First-principles data

Compound  Symmetry  System  Theory  Calculated excitation energy of the lowest bright exciton (using the G0W0 quasiparticle gap) [eV]
RbSb(PF6)F3  R3m  gap: G0W0  the Bethe-Salpeter equation (on r²SCAN's bands, from G0W0's gap)  7.31
Cs2B4O7  Fdd2  gap: G0W0  the Bethe-Salpeter equation (on r²SCAN's bands, from G0W0's gap)  6.39
α-quartz-type GaAsO4  P3121  gap: G0W0  the Bethe-Salpeter equation (on r²SCAN's bands, from G0W0's gap)  6.34